Si(100)-(2×1) surface with one OH and one H per dimer (all OH on one side of the dimer row) after substitution of F for OH at 1.7 sites/nm², recoil ejection of F from the surface, fluorine at a depth of 0.66 Å from the slab's highest atom, attached through 1 F–Si bond, recoiling perpendicularly outward, 0 K, 1.18 nm² cell; r2SCAN molecular dynamics (remark: this method missed its lab check on differences between elements' cohesive energies); threshold recoil energy 6.72 eV; ratio of the threshold recoil energy to the frozen-atom removal energy 1.16
Si0.5Ge0.5(100)(2×1) with one H at each end of every dimer, after taking up 3.3 × 10¹⁴ HCl/cm², recoil ejection of SiCl3 from the surface, entire SiCl3 fragment knocked perpendicularly away from the surface, initially held by 1 Si–Ge bond with its Si atom 1.19 Å lower than the highest atom, lateral cell area 1.22 nm², 0 K; r2SCAN molecular dynamics (remark: not checked against measurements; the threshold for a recoil of one of its atoms alone could be quite different); threshold recoil energy 3.97 eV; ratio of the threshold recoil energy to the frozen-atom removal energy 1.45
initially bare monoclinic HfO2(-111), then modified (O replaced by 2 Br: 0.8 per nm²), recoil ejection of Br from the surface, PKA: Br with 2 Br–Hf bonds to the surface, depth from topmost atom: 0.20 Å, direction: outward normal, cell: 1.31 nm², temperature: 0 K; r2SCAN molecular dynamics (remark: not checked against measurements; the fragment may still share charge with the slab where its flight was stopped); threshold recoil energy 5.86 eV; ratio of the threshold recoil energy to the frozen-atom removal energy 1.14
bare α-Al2O3(0001), recoil ejection of O from the surface, kick 25° from the outward normal at a random open azimuth to the O atom, which has 3 O-Al bonds to the surface and lies 0.14 Å below the highest atom, 1.37 nm² cell at 0 K; r2SCAN molecular dynamics (remark: not checked against measurements); threshold recoil energy 13.7 eV; ratio of the threshold recoil energy to the frozen-atom removal energy 1.46
α-cristobalite SiO2(101) slab bearing 4.9 fluorine atoms per square nanometer, recoil ejection of SiF from the surface, recoil group: whole SiF, direction: outward normal, Si-O bonds to surface: 3, depth of group's Si below highest atom: 1.45 Å, cell: 1.63 nm², temperature: 0 K; r2SCAN molecular dynamics (remark: not checked against measurements; the threshold for a recoil of one of its atoms alone could be quite different); threshold recoil energy 23.6 eV; ratio of the threshold recoil energy to the frozen-atom removal energy 1.46
(100)-oriented TiN with 5.6 × 10¹⁴ fluorine atoms/cm² added to its bare surface, recoil ejection of F from the surface, outermost F atom with 1 F-Ti bond to the surface, recoil along the outward surface normal, 0.71 nm² cell, 0 K; r2SCAN molecular dynamics (remark: not checked against measurements; the fragment may still share charge with the slab where its flight was stopped); threshold recoil energy 6.34 eV; ratio of the threshold recoil energy to the frozen-atom removal energy 1.05